Ni3Al (Pm-3m), Br trapped at a vacancy of Al | DFT-r2SCAN (remark: not checked against measurements; run without spin, though r2SCAN would give the crystal moments; the small cell strains the interstitial, raising its energy) | base-10 logarithm of the number of vacancies per host atom needed to bind half of the bromine atoms at 100 °C: -73.4 | base-10 logarithm of the number of vacancies per host atom needed to bind half of the bromine atoms at 400 °C: -41.2 | base-10 logarithm of the number of vacancies per host atom needed to bind half of the bromine atoms at 800 °C: -26.4
Zn-for-Ti substitution at the (131) twin boundary of C54-TiSi2, 1.37 solute atoms per nm², with a the shortest axis and c the longest | r2SCAN + Landauer transport (remark: this method missed its lab check on pure metals' clean boundaries; may not be converged) | impurity-induced excess boundary resistance (resistance × area): 0.14 fΩ m² | resistance-area product: 2.08 fΩ m² | mean probability of electron backscattering at the interface: 56.4 % | G/A (Landauer): 0.2716 ×10¹⁵ S/m²
α-quartz SiO2(0001) with 9.7 geminal silanols per nm², etch step (*O)SiF3 + HF(g) + MeOH(g) → *OH + CH3OH(g) + SiF4(g) (HF breaking the last Si-O back bond, with MeOH as the proton's relay; once the site has reacted with 1 HF), 1.44 nm² cell | HSE06-D3(BJ)//r2SCAN+rVV10 (remark: not checked against measurements) | simultaneous adsorption energy of both reactant molecules (below zero when bound): -1.31 eV | ΔE (separated reactants → separated products): -0.23 eV | E(adsorbed products) − E(separated reactants): -0.75 eV | product desorption energy (total for both gas molecules): 0.52 eV
alpha-quartz GeO2 (P3_121), B_{Ge} defect, net spin 2 μB at charge +1 and 1 μB at charge 0, in a metastable form at charge +1 | DD-r2SCAN (remark: the same atoms are lower as another defect) | generalised configuration coordinate offset ΔQ between the +1 and 0 charge states: 2.96 amu^½ Å | largest atomic displacement between the +1 and 0 charge states: 0.23 angstrom
rutile TiO2, Tc_{Ti} defect, charge -1, spin 1, about D2h symmetry, nucleus: Ti with 6 O at 1.93 to 1.99 Å, 3.58 Å from the atom with the most spin, mean of 4 alike | PBEsol on HSE06 geometries (remark: not checked against measurements) | ⁴⁷Ti QCC: -17.7 MHz
the gas-phase dissociative electron attachment e⁻ + Se(NH2)(NEt2) → Se(NH2) + NEt2⁻ | r2SCAN-D4//ωB97X-D3(BJ) (remark: not checked against measurements) | thermochemical threshold at 0 K: 1.09 eV
interstitial H near the interface of SiO2 on 4H-SiC(1-100), 1.8 Å into the 4H-SiC from interface 2, bonded to 1 Si at charge +1, bonded to 1 Si at charge -1, Fermi level at the VBM of 4H-SiC, against H2 molecules | DFT-HSE06 (remark: one site in one model; includes a wider rearrangement of the stack; involves a charge that breaks a bond of the interface's own; the defect moves or rebonds away from this site; not checked against measurements) | formation energy (q = 0): 1.27 eV | formation energy (q = -1): 3.30 eV
a-Si3N4 with 4.3 F/nm² and 4.3 NH/nm², surface N atom (bonded to 2 H and 2 Si; donating an H bond to Br; 0.8 Å below the adsorbate-free surface's top heavy atom) beside reacted HBr (split into Br (with no bond to the surface) and H (on N)), coverage 0.86 per nm² | r2SCAN on r2SCAN+rVV10 geometries (remark: one small patch, and a learned potential made the glass; the surface is metastable, as it has a lower form; other products may be lower) | ground-state partial charge on N from Bader analysis: -1.82 e | Bader atomic charge q(N) in the core-hole final state, hole charge counted: -1.53 e
hydroxylated monoclinic HfO2(001), with 7.6 bridging OH per nm², O atom (bonded to H and C, and to Hf of the surface; donating an H bond to O) of intact adsorbed MeOH, coverage 0.95 per nm² | r2SCAN+rVV10 | O–H bond length: 0.99 angstrom | O–C bond length: 1.44 angstrom | O–Hf(surf) bond length: 2.36 angstrom | H···acceptor distance of the hydrogen bond donated to O: 1.89 angstrom | height along the surface normal, measured from the adsorbate-free slab's topmost heavy atom: 0.8 angstrom
amorphous In-Zn mixed oxide with a molar In-to-Zn ratio of 5:1, O atom (bonded to 3 In and 1 Zn at 1.98 to 2.35 Å), defect-free, quenched sample 5 | r2SCAN with semicore states (remark: such values missed their lab check; a learned potential made the glass) | ¹⁷O C_Q: -2.80 MHz
excess helium atom in a-Ru50Ta50, mean over cells, most stable site half filled in equilibrium with ideal He gas | RPBE on rescaled r2SCAN geometries (remark: not checked against measurements; a site's energy may be too low, if the glass itself settled; a learned potential made the glass) | log10 of the gas pressure in bar at 25 °C: 53.9 | log10 of the gas pressure in bar at 100 °C: 44.3 | log10 of the gas pressure in bar at 400 °C: 27.3
the reaction I2* → 2 I* on Si/Ti-terminated Ti5Si3(0001) | harmonic transition-state theory on optB88-vdW//rev-vdW-DF2 (remark: the same calculation in rev-vdW-DF2 missed its lab check on barriers; the program warned about an electronic state; no saddle was found on the path; a reactant or product has no intact minimum) | log10 of the reverse rate constant in s⁻¹ at 300 °C, per site at unit coverages: -15.5
IrAl (Pm-3m), Sc migration by the vacancy mechanism, on Al's site, paired with a vacancy of Al | DFT-r2SCAN (remark: not checked against measurements; the ideal crystal is unstable in this method) | solute–vacancy binding energy (positive = attractive): 0.02 eV
TiC (Fm-3m), He_{i} defect, another low site, He takes a site of C and pushes that atom out, He next to 6 Ti and 4 C, host C displaced off the lattice sites, 0.43 Å from the nearest ideal C site | RPBE on rescaled r2SCAN geometries (remark: not checked against measurements) | relative energy E_rel with respect to the site most favoured by r2SCAN (He with 6 Ti and 4 C neighbours, host C pushed off its lattice site, no zero-point correction): 0.03 eV
amorphous In-Ga-Zn oxide (In:Ga:Zn = 2:1:3), Zn atom (with a share of the trapped electrons; neighbours O at 1.93, 2.00 and 2.01 Å; nearest metal In at 2.52 Å; 1.86 Å from the defect) at an O vacancy (charge 0; the missing O was bonded to 3 In and 1 Zn; nearest metals In at 1.7 Å, Zn at 1.9 Å, In at 2.5 Å, In at 2.6 Å and In at 3.2 Å) | DFT-r2SCAN (remark: such values missed their lab check; a learned potential made the glass; includes a lasting rearrangement of the glass) | ⁶⁷Zn NMR quadrupolar coupling parameter C_Q: 14.7 MHz | asymmetry parameter of the nuclear quadrupole interaction: 0.16
amorphous Ga-Zn oxide (Ga:Zn = 2:1), Ga atom (bonded to 5 O; to 4 O without the defect; 3.71 Å from the defect) at interstitial H (charge -1; as H on metal; nearest metals Ga at 1.5 Å, Ga at 2.6 Å, Ga at 2.8 Å, Ga at 3.1 Å and Zn at 3.1 Å) | HSE06 on r2SCAN geometries (remark: such values missed their lab check; a learned potential made the glass; usually not the lowest form at this charge; includes a lasting rearrangement of the glass) | C_Q(⁷¹Ga): -7.9 MHz